Within r2SCAN+D3(BJ)-ATM+SOC, trigonal Au-Cu-In-Sn compound AuCuInSn (space group P3m1) (remark: doubtful: it includes the strain energy of another functional's geometry) is found to have a ΔH_mix relative to AuCuSn2 (P-3m1) and AuCuIn2 (P-3m1) of -17.10 meV atom⁻¹. trigonal Au-Cu-In-Sn compound Au2Cu2InSn3 (space group P3m1) was studied in DFT (LDA) (remark: doubtful: it includes the strain energy of another functional's geometry), where its ΔH_mix relative to AuCuSn2 (P-3m1) and AuCuIn2 (P-3m1) equals -10.14 meV atom⁻¹.